DFT results

r²SCAN+rVV10 predicts that the reaction Ru(acac)3 → C15H20O6Ru* + H* (by C-H scission; Ru(acac)3 = tris(acetylacetonato)ruthenium) on bare C54-TiSi2(001) slab (1.57 nm² cell) (remark: crowded by its periodic images; other bonds change too; the slab has a lower form) has a C-H distance at the transition state (a bond that the reaction breaks) of 1.70 Å, a lower bound on the transition state's imaginary frequency of 505 cm-1 and a zero-point correction to the transition-state energy (relative to the separated reactants) of -0.18 eV.

r²SCAN+rVV10 predicts that the reaction Ru(tmm)(CO)3 → C7H5O3Ru* + H* (by C-H scission; Ru(tmm)(CO)3 = tricarbonyl(trimethylenemethane)ruthenium) on bare NiAl(110) (0.92 nm² cell) has a C-H distance at the transition state (a bond that the reaction breaks) of 1.82 Å, a lower bound on the transition state's imaginary frequency of 773 cm-1 and a zero-point correction to the transition-state energy (relative to the separated reactants) of -0.24 eV.

r²SCAN+rVV10 gives the reaction C9H22NO3Si* → C9H21NO3Si + H* at a full inhibitor layer of (3-aminopropyl)triethoxysilane (bound by APTES → SiC9H22NO3* + ½ H2; 1.3 per nm²) on clean (0001) facet of Ru (1.57 nm² cell) a C-H distance at the transition state (a bond that the reaction breaks) of 1.54 Å, a N-Ru distance at the transition state (a bond that the reaction breaks) of 2.18 Å, a C-Ru distance at the transition state (a bond that the reaction breaks) of 2.15 Å, a O-Ru distance at the transition state (a bond that the reaction breaks, shorter of two) of 2.30 Å, a O-Ru distance at the transition state (a bond that the reaction breaks, longer of two) of 2.33 Å and a lower bound on the transition state's imaginary frequency of 945 cm-1.

r²SCAN+rVV10 predicts that the reaction Hf(NEtMe)4 → C12H31HfN4* + H* (by C-H scission, on the surface's metal atoms; Hf(NEtMe)4 = tetrakis(ethylmethylamido)hafnium) on distorted bare cubic TaN(100) surface (1.54 nm² cell) (remark: a structure isn't fully relaxed; the ideal slab's distortion is peculiar to this cell) has a C-H distance at the transition state (a bond that the reaction breaks) of 1.57 Å and a lower bound on the transition state's imaginary frequency of 1096 cm-1.

r²SCAN+rVV10 gives the reaction Ta(NtBu)(NMe2)3 → C10H26N4Ta* + H* (by C-H scission; Ta(NtBu)(NMe2)3 = (tert-butylimido)tris(dimethylamido)tantalum) on clean (111) facet of Cu (1.48 nm² cell) a C-H distance at the transition state (a bond that the reaction breaks) of 1.56 Å, a lower bound on the transition state's imaginary frequency of 728 cm-1 and a zero-point correction to the transition-state energy (relative to the separated reactants) of -0.13 eV.

r²SCAN+rVV10 predicts that the reaction Ru(EtCp)(dmpd) → C14H19Ru* + H* (by C-H scission; Ru(EtCp)(dmpd) = (2,4-dimethylpentadienyl)(ethylcyclopentadienyl)ruthenium) on bare Pt(111) (1.07 nm² cell) (remark: crowded by its periodic images; its electronic state is in doubt) has a C-H distance at the transition state (a bond that the reaction breaks) of 1.54 Å, a lower bound on the transition state's imaginary frequency of 788 cm-1 and a zero-point correction to the transition-state energy (relative to the separated reactants) of -0.18 eV.

r²SCAN+rVV10 predicts that the reaction Mo(NtBu)2(NMe2)2 → C12H29MoN4* + H* (by C-H scission; Mo(NtBu)2(NMe2)2 = bis(tert-butylimido)bis(dimethylamido)molybdenum) on disordered RuO2 layer on Ru(0001), with 3.8 OH per nm² (a model of ruthenium's native oxide) (1.57 nm² cell) (remark: one patch of a glass that a learned potential made) has a C-H distance at the transition state (a bond that the reaction breaks) of 1.64 Å and a lower bound on the transition state's imaginary frequency of 435 cm-1.